DFT results

| formula | space group | method | net magnetic moment [μB per atom] |
|---|---|---|---|
| BaS3 | P-421m | r2SCAN+rVV10 | 0.00 |